1. Sn-doped AlN (P63mc, 6.25% of Al sites substituted, 3.0×10²¹ cm⁻³), periodic dopants in the neutral charge state, lattice vectors of the r2SCAN-relaxed undoped host, spin-orbit effects omitted: HSE06 on r2SCAN geometries (remark: not checked against measurements) mean energy of the majority-spin Sn p level in the conduction band (above the valence band edge) 6.05 eV, bottom of the majority-spin Sn p level in the conduction band (above the valence band edge) 5.66 eV, top of the majority-spin Sn p level in the conduction band (above the valence band edge) 6.26 eV, filling of the majority-spin Sn p level in the conduction band 0.0 %, share on Sn of the majority-spin Sn p level in the conduction band 32 %